Calculated properties

Calculations on Zn2CdSSe2 (No. 1) with GGA-PBE (remark: doubtful: it includes the strain energy of another functional's geometry) yield an energy of mixing ΔE_mix (reference states: Cd3SSe2 and Zn3SSe2, both in space group R3) of 8.924 meV/atom.